DFT results

## CoNi2Al3 in P4/mmm
DFT-HSE06 results
density of states within about 0.2 eV of the Fermi level: 0.244 states/eV per atom

## TiCrC2 in R3m
DFT-r2SCAN results
density of states within about 0.2 eV of the Fermi level: 0.069 states/eV per atom

## SrCu3O4 in Cmmm, -0.5% [010] uniaxial strain
TM results
density of states within about 0.2 eV of the Fermi level: 0.390 states/eV per atom
largest spin moment on one atom: 0.000 μB

## Y4O in Pm-3m, using the La4O cell parameters
DFT (LDA) results
density of states within about 0.2 eV of the Fermi level: 1.300 states/eV per atom

## LuRhAu2 in P4/mmm
SCAN results
density of states within about 0.2 eV of the Fermi level: 0.130 states/eV per atom

## YCuZn in C2/m
vdW-DF2 results
density of states within about 0.2 eV of the Fermi level: 0.900 states/eV per atom

## Pd2In3 in P-3m1
DFT-r2SCAN results
density of states within about 0.2 eV of the Fermi level: 0.280 states/eV per atom

## Hf2PdPt3 in P4mm
r²SCAN+D3(BJ)+SOC results
density of states within about 0.2 eV of the Fermi level: 0.573 states/eV per atom

## CdMgPtSb in F-43m
DFT-r2SCAN results
density of states within about 0.2 eV of the Fermi level: 0.505 states/eV per atom
mean Fermi velocity: 7.102 10⁵ m/s

## Ni3PtAl4 in Pmmm
HSE12s results
density of states within about 0.2 eV of the Fermi level: 0.228 states/eV per atom

## La3ZnIn2 in P4/mmm
DFT-r2SCAN results
density of states within about 0.2 eV of the Fermi level: 0.799 states/eV per atom

## ZrCo2P2 in P-3m1
DFT-HSE06 results
density of states within about 0.2 eV of the Fermi level: 0.462 states/eV per atom
shear modulus (Hill average): 93.45 GPa
Young's modulus (Hill average): 242.4 GPa
elastic constant C11: 302.0 GPa
elastic constant C12: 142.1 GPa
elastic constant C13: 145.0 GPa

## LaYPt2 in Amm2, -0.8% (001) biaxial strain
r²SCAN+SOC results
density of states within about 0.2 eV of the Fermi level: 0.653 states/eV per atom
mean Fermi velocity: 4.533 10⁵ m/s
energy relative to the unstrained cell: 1.260 meV/atom
mean in-plane stress, positive in tension: -1.059 GPa

## Sr2Cd3O5 in Immm, using the Sr2Zn3O5 cell parameters
DFT-r2SCAN results
density of states within about 0.2 eV of the Fermi level: 0.078 states/eV per atom

## CoCu4In in F-43m
LDA+SOC results
remark: not the ground state
density of states within about 0.2 eV of the Fermi level: 0.722 states/eV per atom
largest spin moment on one atom: 0.836 μB
largest orbital moment on one atom, in size: 0.140 μB

## L12 Ni3Sn in Pm-3m
vdW-DF3-opt1 results
density of states within about 0.2 eV of the Fermi level: 0.688 states/eV per atom
mean Fermi velocity: 1.495 10⁵ m/s

## YCo2Ge2 in I4/mmm, -1.5% (001) biaxial strain
DFT-HSE06 results
density of states within about 0.2 eV of the Fermi level: 0.241 states/eV per atom
energy relative to the unstrained cell: 6.096 meV/atom
mean in-plane stress, positive in tension: -4.184 GPa

## inverse Heusler Co2NiGa
r²SCAN-L results
density of states within about 0.2 eV of the Fermi level: 1.112 states/eV per atom
mean Fermi velocity: 1.991 10⁵ m/s
spin polarisation near the Fermi level: -64.18 %
largest spin moment on one atom: 1.521 μB

## Ag2In3 in P-3m1
DFT-r2SCAN results
density of states within about 0.2 eV of the Fermi level: 0.377 states/eV per atom

## V4C3 in Cmmm
DFT-r2SCAN results
density of states within about 0.2 eV of the Fermi level: 0.576 states/eV per atom

## W2GaSi3 in P4mm
DFT-HSE06 results
density of states within about 0.2 eV of the Fermi level: 0.262 states/eV per atom

## WMo2 in Cmcm
SCAN results
density of states within about 0.2 eV of the Fermi level: 0.498 states/eV per atom

## Hf3TaCN3 in Pm-3m
DFT-HSE06 results
density of states within about 0.2 eV of the Fermi level: 0.259 states/eV per atom

## Pd3InSnBi in R3
DFT-PBEsol results
density of states within about 0.2 eV of the Fermi level: 0.396 states/eV per atom
shear modulus (Hill average): 14.94 GPa
Young's modulus (Hill average): 42.78 GPa
elastic constant C11: 107.2 GPa
elastic constant C12: 91.80 GPa
elastic constant C13: 106.6 GPa

## RuGe2Al6 in P-62m
TM results
density of states within about 0.2 eV of the Fermi level: 0.272 states/eV per atom

## VNb2TaC4 in Pmm2
DFT-PBEsol results
density of states within about 0.2 eV of the Fermi level: 0.421 states/eV per atom
shear modulus (Hill average): 211.5 GPa
Young's modulus (Hill average): 520.6 GPa
Poisson's ratio (Hill average): 0.231
longitudinal speed of sound in a polycrystal: 8.103 km/s
transverse speed of sound in a polycrystal: 4.794 km/s

## Mg3Cu2Se5 in R-3m
DFT-HSE06 results
density of states within about 0.2 eV of the Fermi level: 0.609 states/eV per atom

## Sr2AgMg in P4/mmm, using the Sr2AgZn cell parameters
DFT-PBEsol results
density of states within about 0.2 eV of the Fermi level: 0.908 states/eV per atom
Drude plasma energy (mean over directions): 5.022 eV
Drude plasma energy (in the basal plane): 5.073 eV
Drude plasma energy (along c): 4.919 eV
resistivity times mean free path, ρλ (mean over directions): 11.51 10⁻¹⁶ Ω m²
resistivity times mean free path, ρλ (in the basal plane): 11.30 10⁻¹⁶ Ω m²

## Pd (palladium), -1.6% [111] uniaxial strain
optB88-vdW results
density of states within about 0.2 eV of the Fermi level: 2.269 states/eV per atom
mean Fermi velocity: 2.824 10⁵ m/s
Drude plasma energy (mean over directions): 7.148 eV
Drude plasma energy (in the basal plane): 6.995 eV
Drude plasma energy (along c): 7.445 eV
resistivity times mean free path, ρλ (mean over directions): 4.272 10⁻¹⁶ Ω m²
measured: unstrained Pd (Fm-3m): plasma energy 6.5 eV (crystalline, Drude fit), plasma energy 5.5 eV, plasma energy 6.5 eV (crystalline, Drude range up to 0.16 eV, damping 0.16 eV, optical)

## LaLi4Ag2 in I4/mmm, on the lattice of LaPd4Ag2
DFT-PBEsol results
density of states within about 0.2 eV of the Fermi level: 0.599 states/eV per atom

## YZr2N3 in I4/mmm, +0.5% (001) biaxial strain
AM05 results
density of states within about 0.2 eV of the Fermi level: 0.269 states/eV per atom
energy relative to the unstrained cell: 0.877 meV/atom
mean in-plane stress, positive in tension: 2.639 GPa

## MoPt2Co in P4/mmm
DFT-PBEsol results
density of states within about 0.2 eV of the Fermi level: 1.071 states/eV per atom
mean Fermi velocity: 3.252 10⁵ m/s
spin polarisation near the Fermi level: -54.35 %
largest spin moment on one atom: 1.895 μB
Poisson's ratio (Hill average): 0.272
longitudinal speed of sound in a polycrystal: 5.349 km/s